Computed values

r2SCAN+rVV10 gives ordered SnS<sub>1.5</sub>Se<sub>0.5</sub> (space group Cm) a directionally averaged hole effective mass (harmonic mean) of 0.806 m_e. PET-OMat-S (machine-learned potential) gives GaAlSb2 (space group P-4m2) (+1% uniaxial strain along [110]) an average volume per atom of 30 Å^3/atom. PBE gives WTaN2 (space group P-3m1) an average volume per atom of 11 Å^3/atom. LDA gives La3Ni4Si4 (space group Immm) a DOS near E<sub>F</sub> (about ±0.4 eV) of 0.794 states/eV per atom. HSE06 predicts that BaAlSiH (space group P3m1) (-0.8% isotropic strain within the (0001) plane) (remark: doubtful: it includes the strain energy of another functional's geometry) has an energy relative to the unstrained structure of 2.863 meV per atom. HSE06@PBE gives ordered Hf<sub>0.75</sub>Zr<sub>0.25</sub>O<sub>2</sub> (space group P2/m) a calculated E<sub>g</sub>^dir of 5.707 eV. LDA predicts that Ge<sub>2</sub>V<sub>2</sub>Te<sub>5</sub> (space group P-3m1) has a net spin moment of 0.5 μB/atom. PBEsol predicts that ordered In<sub>0.25</sub>Ga<sub>0.5</sub>Al<sub>0.25</sub>As (space group P-4m2) (-2.4% [100] uniaxial strain) has a lowest optical-branch frequency at the BZ center (negative for an imaginary mode) of 49.30 cm^-1. rigid-ion Morse (force field) gives ordered Ba<sub>0.5</sub>Sr<sub>0.5</sub>TiO<sub>3</sub> (space group Cm) (-1.6% isotropic strain within the (010) plane) (remark: doubtful) an average volume per atom of 12 Å^3/atom. PBEsol gives Ba2FeMoSe6 (space group I4/m) (at 6 GPa) (remark: doubtful) a change in cell volume of -8.695 %. PBEsol predicts that Si5CGe4 (space group Imm2) (+0.5% biaxial strain in the (001) plane) has a longest Si bond length in the first coordination shell of 2.380 angstrom and a strain along the (001) plane normal of -0.400 %. Stillinger-Weber (force field) gives ZnSe (+0.5% isotropic strain within the (001) plane) an energy relative to the unstrained structure of 0.327 meV per atom and a mean in-plane stress (negative in compression) of 0.462 GPa. PBE gives TcN (space group F-43m) an average volume per atom of 12 Å^3/atom. PBEsol predicts that MnAu2 (space group I4/mmm) (+3% biaxial strain in the (001) plane) (remark: doubtful) has a c lattice constant of 8.417 angstrom and a longest Mn bond length in the first coordination shell of 2.835 angstrom. In the lab, unstrained MnAu2 (MoSi2 type, I4/mmm) shows a = 3.37, c = 8.78 Å. EAM (force field) gives Fe<sub>4</sub>Co<sub>3</sub>Ni (space group P4/mmm) a shear modulus (VRH average) of 61.30 GPa, a Young's modulus (Voigt–Reuss–Hill average) of 164.4 GPa, a C11 of 199.4 GPa, a C12 of 158.6 GPa, a C13 of 158.4 GPa and a C33 of 199.2 GPa. PET-OMat-S (machine-learned potential) predicts that clinocervantite (SbO<sub>2</sub>) (+0.8% [001] uniaxial strain) has an energy relative to the unstrained structure of 0.224 meV per atom and a uniaxial stress (+ tensile, − compressive) of 0.676 GPa. PBEsol predicts that CdSnSb<sub>2</sub> (space group I-42d) (-1.5% isotropic strain within the (001) plane) has an average volume per atom of 34 Å^3/atom. PBE+D3(BJ) predicts that SnCl<sub>4</sub> (space group P2/c) (remark: doubtful) has an average nearest-neighbor distance of 2.414 angstrom. rev-vdW-DF2 predicts that Sn<sub>2</sub>GeSe<sub>6</sub> (space group P-31m) has a lowest optical-branch frequency at the BZ center (negative for an imaginary mode) of 48.21 cm^-1. AM05 gives Ti<sub>3</sub>Nb<sub>3</sub>C<sub>4</sub>Si<sub>2</sub> (space group P3m1) a DOS near E<sub>F</sub> (about ±0.4 eV) of 0.392 states/eV per atom. r2SCAN+rVV10 gives TlSbSTe (space group Pmm2) (remark: doubtful) a DOS near E<sub>F</sub> (about ±0.4 eV) of 0.450 states/eV per atom. PBEsol gives Ca<sub>3</sub>GeSe<sub>4</sub> (space group Pm-3m) an average volume per atom of 25 Å^3/atom. PBEsol+D3(BJ) gives Ca<sub>2</sub>ZnAs<sub>2</sub> (space group I4/mmm) (remark: without LO-TO splitting) an ω<sub>max</sub>(Γ) of 339 cm^-1. PBEsol predicts that FeCo<sub>2</sub>Ni (space group R-3m) has a DOS near E<sub>F</sub> (about ±0.2 eV) of 1.171 states/eV per atom, a mean Fermi velocity ⟨v<sub>F</sub>⟩ of 2.612 10⁵ m/s, a spin polarization near E<sub>F</sub> of -70.19 % and a maximum local spin moment of 2.471 Bohr magnetons. PBE predicts that wurtzite ZnTe (space group P63mc) (-0.5% biaxial strain in the (0001) plane) has a lowest optical-branch frequency at the BZ center (negative for an imaginary mode) of 44.17 cm^-1. LDA predicts that ordered Ta<sub>0.25</sub>Nb<sub>0.75</sub>Co<sub>2</sub> (space group P3m1) (NSP calculation) has a DOS near E<sub>F</sub> (about ±0.4 eV) of 1.476 states/eV per atom. r²SCAN predicts that ordered AlSe<sub>0.25</sub>S<sub>0.75</sub> (space group P3m1) (lattice fixed to that of Ga<sub>4</sub>SeS<sub>3</sub>) has an electron effective mass of 0.48 m_e. PBEsol gives FeSb<sub>2</sub> (space group Pnnm) (lattice fixed to that of RuSb<sub>2</sub>) a net spin moment of 0.3 μB/atom. MS2 gives ordered Si<sub>0.5</sub>Ge<sub>0.5</sub> (space group I-4m2) a DOS near E<sub>F</sub> (about ±0.2 eV) of 0.349 states/eV per atom and a mean Fermi velocity ⟨v<sub>F</sub>⟩ of 13.54 10⁵ m/s. PBEsol gives GeSc2Se2Te2 (space group I-4m2) (+2% biaxial strain in the (001) plane) a calculated E<sub>g</sub>^dir of 0.426 eV. PBE+D3(BJ) predicts that ordered W<sub>0.75</sub>Mo<sub>0.25</sub>S<sub>2</sub> (space group Imm2) (+0.8% isotropic strain within the (010) plane) has an average volume per atom of 18 Å^3/atom. PBE0@PBE predicts that AsSbSTe<sub>2</sub> (space group R3m) has a calculated E<sub>g</sub>^dir of 0.982 eV.